Calculated properties

ScHfSb (P4/nmm), W substituting for Sc, 1 in 8 by optB86b-vdW -> average DOS within approximately ±0.4 eV of the Fermi level 0.802 states/eV per atom
Os<sub>2</sub>Yb (P6<sub>3</sub>/mmc), neutral vacant Os site (12-fold site), 36-atom cell by HSE06 -> average DOS within approximately ±0.4 eV of the Fermi level 0.881 states/eV per atom
TaW3S7Se (Pm) by rVV10 -> average DOS within approximately ±0.4 eV of the Fermi level 0.290 states/eV per atom
Al<sub>2</sub>Mo<sub>3</sub>Ti<sub>3</sub> (R32), Mo-site Pb, 1 in 12 by vdW-DF3-opt2 -> average DOS within approximately ±0.4 eV of the Fermi level 1.001 states/eV per atom
U2Co2Al (P4/mbm), Mn substituting for Co, 1 in 12 by HSE06 -> average DOS within approximately ±0.4 eV of the Fermi level 0.719 states/eV per atom
Bi<sub>4</sub>Se<sub>2</sub>S (C2/m) by r2SCAN+rVV10 -> average DOS within approximately ±0.4 eV of the Fermi level 0.137 states/eV per atom
AuIn2 (Fm-3m), Lu substituting for In, 1 in 16 by PBEsol -> average DOS within approximately ±0.4 eV of the Fermi level 0.354 states/eV per atom
AlW<sub>5</sub>Ta<sub>6</sub> (C2/m) by PBEsol -> average DOS within approximately ±0.4 eV of the Fermi level 0.653 states/eV per atom
Ni<sub>7</sub>Pd<sub>3</sub>Fe<sub>2</sub> (Cmmm) by HSE06 -> average DOS within approximately ±0.4 eV of the Fermi level 0.263 states/eV per atom, spin polarization near E<sub>F</sub> -19.42 %, max. atomic spin moment m<sub>s</sub> 3.593 Bohr magnetons
TiTa5Al2C4 (P-3m1), V substituting for Ta (site 2 of 3), 1 in 20 by r2SCAN -> average DOS within approximately ±0.4 eV of the Fermi level 0.254 states/eV per atom
Ni<sub>4</sub>BaO<sub>8</sub> (R-3m) by optB88-vdW -> average DOS within approximately ±0.4 eV of the Fermi level 0.653 states/eV per atom, spin polarization near E<sub>F</sub> 56.91 %, max. atomic spin moment m<sub>s</sub> 0.679 Bohr magnetons
Al<sub>4</sub>IrEuSi<sub>2</sub> (P4/mmm) by HISS -> average DOS within approximately ±0.4 eV of the Fermi level 0.189 states/eV per atom, spin polarization near E<sub>F</sub> 5.45 %, max. atomic spin moment m<sub>s</sub> 6.949 Bohr magnetons
GaRhIrTi (I-4m2) by rev-vdW-DF2 -> average DOS within approximately ±0.4 eV of the Fermi level 0.306 states/eV per atom
fcc Fe (Fm-3m), Cd substituting for Fe, 1 in 27 by AM05 -> average DOS within approximately ±0.4 eV of the Fermi level 1.220 states/eV per atom, spin polarization near E<sub>F</sub> -57.54 %, net magnetic moment of the simulation cell (spin only) 67.82 Bohr magnetons, max. atomic spin moment m<sub>s</sub> 2.632 Bohr magnetons
A15 PtTi<sub>3</sub>, Pt-site Be, 1 in 8 by PBEsol -> average DOS within approximately ±0.4 eV of the Fermi level 1.204 states/eV per atom
MgSc6Sn (P-6m2) by SCAN+rVV10 -> average DOS within approximately ±0.4 eV of the Fermi level 1.337 states/eV per atom
ordered Ti<sub>0.5</sub>Hf<sub>0.5</sub>Pd<sub>3</sub> (P4/mmm) by r2SCAN -> average DOS within approximately ±0.4 eV of the Fermi level 0.679 states/eV per atom
AlAg<sub>2</sub>Ca<sub>5</sub> (Fmmm) by r2SCAN -> average DOS within approximately ±0.4 eV of the Fermi level 0.626 states/eV per atom
MnHf<sub>6</sub>As<sub>2</sub> (P31m), neutral vacant Hf site (14-fold site), 27-atom cell by HSEsol -> average DOS within approximately ±0.4 eV of the Fermi level 0.469 states/eV per atom, spin polarization near E<sub>F</sub> 2.80 %, net magnetic moment of the simulation cell (spin only) 7.846 Bohr magnetons, max. atomic spin moment m<sub>s</sub> 3.454 Bohr magnetons
AgPtMo<sub>5</sub>Nb (Pmm2), neutral antisite Mo on the Ag sublattice, 32-atom cell by PBEsol -> average DOS within approximately ±0.4 eV of the Fermi level 0.914 states/eV per atom
Sc3Ir2Cu (Cmmm), neutral Ir vacancy, 24-atom cell by LDA -> average DOS within approximately ±0.4 eV of the Fermi level 0.603 states/eV per atom
InLa<sub>4</sub>Cl<sub>5</sub> (P-1), Cl-site S (site 2 of 3), 1 in 20 by HSE06 -> average DOS within approximately ±0.4 eV of the Fermi level 0.318 states/eV per atom
hexagonal tantalum diboride by HSE06 -> average DOS within approximately ±0.4 eV of the Fermi level 0.276 states/eV per atom
ordered Ba<sub>0.75</sub>Sr<sub>0.25</sub>Mg<sub>2</sub> (P3m1), neutral antisite Sr on the Ba sublattice (next to 3 Ba, 12 Mg and 1 Sr), 36-atom cell by HISS -> average DOS within approximately ±0.4 eV of the Fermi level 0.650 states/eV per atom